DFT results

The (100) surface of Ni3InN [Pm-3m] (slab: large) was studied in RPBE, where its DFT-RPBE adsorption energy E_ads of H equals -0.20 eV, its DFT-RPBE adsorption energy E_ads of Cl equals -0.88 eV and its RPBE adsorption energy difference E_ads(H) − E_ads(Cl) equals 0.68 eV. Within RPBE, a (100)-oriented BiPdTe surface [P2_13] (slab: large) is found to have a DFT-RPBE adsorption energy E_ads of H of 0.32 eV, a ΔE_ads(CO) at the RPBE level of -0.35 eV and a RPBE adsorption energy of H relative to that of CO of 0.66 eV.